Within DFT-PBEsol, Al7N2P3As2 [Imm2] (+3% uniaxial strain along [001]) is found to have an energy relative to the unstrained cell of 3.484 meV/atom and a uniaxial stress, positive in tension of 2.205 GPa.
Within PET-OMAD-S (machine-learned potential), Ni8GeSi3 [Pm] (-3.6% uniaxial strain along [001]) is found to have an energy relative to the unstrained cell of 11.01 meV/atom and a uniaxial stress, positive in tension of -9.097 GPa.
SrHfBi2Sb2 [Aem2] (+1.5% biaxial strain in the (100) plane) was studied in PET-MAD-S 1.6 (machine-learned potential), where its energy relative to the unstrained cell equals 4.258 meV/atom and its mean in-plane stress, positive in tension equals 1.474 GPa.
A nanosheet of InTaPCl (-1.5% biaxial strain in its plane) was studied in DFT-PBE, where its energy relative to the unstrained cell equals 5.233 meV/atom and its mean in-plane stress, positive in tension equals -2.341 N/m.